DFT results

When the V_O + 2H defect close to the Si4O5N2/Si(001) interface (depth in a-Si4O5N2 = 4.7 Å, relative to interface 1) is calculated with DFT-HSE06 (remark: one site in one model; shallow levels aren't counted; its depth differs with its charge), the single stable charge state over the full range of E_F in the Si gap is 0.00 e.
We ran HISS on an O vacancy near the interface of a nitrided SiO2 film on Si(001) (2-coordinated site (all Si) in amorphous SiO2, 0.1 Å away from interface 1) (remark: one site in one model; shallow levels aren't counted) and found that its single stable charge state over the full range of E_F in the Si gap is 0.00 e.
When a Si dangling-bond site (backing atoms Si, Si, O) with incorporated hydrogen in the vicinity of the interface of HfSiO4 with (001)-oriented Si (distance from interface 2 0.6 Å, within Si, underside (001) face adjoining HfSiO4) is calculated with DFT-r2SCAN (remark: one site in one model; shallow levels aren't counted; a lower structure may be missing), the single stable charge state over the full range of E_F in the Si gap is 0.00 e.
When O interstitial close to the Si(001)/HfO2 interface (0.7 Å into the Si from interface 1, the upper (001) face of Si against HfO2, bonded to 2 Si at charge 0, bonded to 1 Hf + 2 Si at charge -2) is calculated with HISS (remark: one site in one model; shallow levels aren't counted), the single stable charge state over the full range of E_F in the Si gap is 0.00 e.
When interstitial hydrogen near the interfaces of a Hf0.5Zr0.5O2/SiO2 bilayer dielectric on Si(001) (3.1 Å into the amorphous Hf0.5Zr0.5O2 from interface 2, the first interface of SiO2 with Hf0.5Zr0.5O2, bonded to 1 O at charge +1, bonded to 2 Hf + 1 Zr at charge -1) is calculated with DFT-HSE06 (remark: one site in one model; shallow levels aren't counted), the single stable charge state over the full range of E_F in the Si gap is 1 e.
We ran DFT-HSE06 on Sb_Si at a Si dangling-bond site backed by three Si atoms near the Si(001)/Al2O3 interface (top interface Al2O3/Si(001), no. 1, 0.9 Å on the Si side) (remark: one site in one model; shallow levels aren't counted) and found that its single stable charge state over the full range of E_F in the Si gap is 0.00 e.
We ran HISS on P on Si's site near the interface of Si3N4 on Si(001) (1.2 Å into the Si from interface 1) (remark: one site in one model; shallow levels aren't counted) and found that its single stable charge state over the full range of E_F in the Si gap is 1 e.
When an O vacancy near an interface of the Al2O3/SiO2/Si(001) stack (Si(001)/a-SiO2, lower interface (#4), 0.0 Å into the SiO2, bonded to 2 Si) is calculated with HISS (remark: one site in one model; shallow levels aren't counted), the single stable charge state over the full range of E_F in the Si gap is 0.00 e.